## ordered AgAl0.25Ga0.75Te2 (C2)
HSE06 hybrid DFT results
mean distance from the Te site to its 4 nearest neighbours: 2.719 Å